Calculated properties

Compound, Symmetry, Case, Method, Remark, Bulk resistivity at room temperature [micro-ohm cm], expt.
Sc2As, P4/nmm, -, r2SCAN meta-GGA, -, 42.9, -
CuNiSn4, P4/mmm, -, DFT (PBEsol), -, 10.6, -
BaAg2AlS4, I222, -, r2SCAN meta-GGA, doubtful, 238.8, -
Nb2CN, P63/mmc, -, r2SCAN meta-GGA, -, 29.6, -
VNbZr2N4, P3m1, -, r2SCAN meta-GGA, -, 88.2, -
Ni2PdIrGe2, P4mm, -, r2SCAN meta-GGA, -, 36.3, -
BaSr2Mg, P4/mmm, on the lattice of BaSr2Zn, DFT (PBEsol), -, 57.5, -
AlZn3Sc4, R-3m, -, DFT (PBEsol), -, 32.9, -
Re2TaTi, Pmmm, -, r2SCAN meta-GGA, -, 6.6, -
ScSe, P-6m2, -, DFT (PBEsol), -, 50.8, -
MoTiNb2, Fm-3m, -, r2SCAN meta-GGA, -, 26.4, -
Na, Im-3m, -, r2SCAN meta-GGA, -, 3.1, "resistivity 4.2 μΩ cm (273 K, printed as conductivity)"
AgRu4Nb3, I4/mmm, -, DFT (PBEsol), -, 42.4, -
VNbC, P4/nmm, -, DFT (PBEsol), -, 13.1, -
Au3Pt, P-6m2, -, DFT (PBEsol), -, 4.3, -
Mo6V, R-3m, -, r2SCAN meta-GGA, -, 5.9, -
Ta5NbC6, P-3m1, -, DFT (PBEsol), -, 17.3, -
ScPdNiIn, F-43m, -, r2SCAN meta-GGA, -, 18.0, -
AlCoSi, P2_1/m, -, DFT (PBEsol), -, 35.3, -
Cu3Ag, I4/mmm, -, r2SCAN meta-GGA, -, 2.1, -
CoV2, I4/mcm, -, r2SCAN meta-GGA, doubtful, 82.0, -
C54 TiGe2, Fddd, -, DFT (PBEsol), -, 13.2, resistivity 20 μΩ cm
Cu2W, P6/mmm, lattice fixed to that of TiCu2, DFT (PBEsol), -, 26.0, -
HfZrAg2Cu2Al2, P-4m2, -, DFT (PBEsol), -, 24.3, -
HfTi2O, Cmmm, -, r2SCAN meta-GGA, -, 23.2, -
Ni6BSi2, P-62m, -, DFT (PBEsol), -, 19.8, -
Ir3Ge, I4/mcm, -, DFT (PBEsol), -, 74.5, -
TiIr2Zn, P4/mmm, -, DFT (PBEsol), -, 9.5, -
AlCuNi2, I-4m2, -, r2SCAN meta-GGA, -, 7.0, -
Y2ZrN3, P-3m1, -, DFT (PBEsol), -, 18.0, -
Pt3Te2, R32, -, DFT (PBEsol), -, 21.0, -
ZnZr2Cd2, I4/mmm, -, r2SCAN meta-GGA, -, 30.3, -